Computed values

hexagonal RhCaP (space group No. 194), at the lattice parameters of CaAuP by HSE06 -> theoretical band gap 0.00 eV
YSc2InN4 (space group I-4m2) by PBEsol (remark: without LO-TO splitting) -> top optical phonon 510 cm⁻¹
monoclinic WMoSc2Mg2O8 (space group No. 12), +1.5% axial strain in the [010] direction by PBEsol (remark: not the ground state) -> net moment 0.00 μB per atom
tetragonal V2Se (space group No. 129), at the lattice parameters of V2Te by rVV10 -> lowest optical phonon at the zone centre (negative if imaginary) 20.99 cm⁻¹
tetragonal Si5Sn (space group No. 119) by r²SCAN -> energy of formation 0.10 eV per atom
rhombohedral Ga7P2N2Sb3 (space group No. 160) by SevenNet-l3i5 (machine-learned potential) -> volume 21.5 Å³ per atom
TiSi2-type titanium digermanide, (100)-plane biaxial strain: +1% by HSE06 -> theoretical band gap 0.00 eV [measured: unstrained TiGe2 (Fddd): band gap 0 eV (metallic, no gap)]
monoclinic PbIn2HgBr4 (space group No. 12) by GW (G0W0 from r2SCAN) -> theoretical smallest direct gap 2.603 eV